First-principles data

K4SnSe4 in P-421c, #114 was studied in r2SCAN+rVV10, where its ΔE_f equals -1.18 eV per atom.
Li6InN3 in P-1, #2 was studied in r2SCANh, where its ΔE_f equals -0.34 eV per atom.
Within DFT-r2SCAN, TiTa2Bi in P4/nmm is found to have a ΔE_f of -0.08 eV per atom.
Within DFT-r2SCAN, Gd8V7O24 in P-1, #2 is found to have a ΔE_f of -3.26 eV per atom.
Sc3Mn3Al7Si5 in P63/mmc, #194 was studied in DFT-r2SCAN, where its ΔE_f equals -0.46 eV per atom.
WOsB4 in Pmmn, #59 was studied in DFT-r2SCAN, where its ΔE_f equals -0.35 eV per atom.
GeAs in C2/m, #12 was studied in DFT-r2SCAN, where its ΔE_f equals -0.05 eV per atom.
Within r2SCAN+rVV10, Mg3ZnBe4Te8 in P1, #1 is found to have a ΔE_f of -0.65 eV per atom.
Th5Ag2Sb in I4/mcm was studied in r2SCAN+rVV10, where its ΔE_f equals -0.22 eV per atom.
Within DFT-PBEsol, Rb3YTeO6 in R-3c is found to have a ΔE_f of -1.94 eV per atom.
Li7Ge2B3O12 in P-4, #81 was studied in B3LYP, where its ΔE_f equals -2.34 eV per atom.
pyroxene CaNiGe2O6 was studied in r2SCAN+U, where its ΔE_f equals -2.16 eV per atom.
Within DFT-HSE06, LuCuMg2W4O16 in P2/c, #13 is found to have a ΔE_f of -2.36 eV per atom.
Gd2UO6 in P-3m1, #164 was studied in DFT-r2SCAN, where its ΔE_f equals -3.66 eV per atom.
Within r2SCANh, La16In14HfRuO48 in P-1, #2 is found to have a ΔE_f of -2.86 eV per atom.
Within DFT-r2SCAN, LaNb2O6 in C2/m is found to have a ΔE_f of -3.14 eV per atom.
Within r2SCAN+rVV10, Mg2CdSe3 in Cc, #9 is found to have a ΔE_f of -1.21 eV per atom.
Sr4Fe4O11 in Cmmm, #65 was studied in r2SCAN+U, where its ΔE_f equals -2.33 eV per atom.
Ta2Nb3O11Cl2 in Amm2 was studied in r2SCAN+D4, where its ΔE_f equals -2.77 eV per atom.
Within r2SCAN+rVV10, CsY3Te4 in R-3m, #166 is found to have a ΔE_f of -1.61 eV per atom.
Within DFT-r2SCAN, CaCoO(AsO4) in C2/c, #15 (nonmagnetic calculation) is found to have a ΔE_f of -1.85 eV per atom.
Mg4CdO5 in I4/m, #87 was studied in DFT-r2SCAN, where its ΔE_f equals -2.56 eV per atom.
Ti13W2O32 in Pmm2 was studied in r2SCAN+U, where its ΔE_f equals -3.07 eV per atom.
Fe3Al3Si2 in P1, #1 was studied in DFT-r2SCAN, where its ΔE_f equals -0.25 eV per atom.
CsIr4Ga2Si2 in P4/mmm, #123 was studied in DFT-r2SCAN, where its ΔE_f equals -0.37 eV per atom.
Within DFT-r2SCAN, Hf3V2Si3 in P63/mcm, #193 is found to have a ΔE_f of -0.80 eV per atom.
Within DFT-r2SCAN, NaZn7Ge8As15Se in P1 is found to have a ΔE_f of -0.23 eV per atom.
InPSe2S2 in C2, #5 was studied in HSE06+D3, where its ΔE_f equals -0.39 eV per atom.
Co3O4 in C2/m, #12 was studied in r2SCAN+U+rVV10, where its ΔE_f equals -1.05 eV per atom. When Co3O4 (Fd-3m) is measured, the formation enthalpy is -891 kJ/mol.
Within DFT-r2SCAN, Sc2ZrO in Cmmm is found to have a ΔE_f of -1.57 eV per atom.
Within r2SCAN+rVV10, Na6Ca(SO4)4 in P21/c is found to have a ΔE_f of -2.10 eV per atom.
Within DFT-r2SCAN, LiZnAlS3 in P21 is found to have a ΔE_f of -1.30 eV per atom.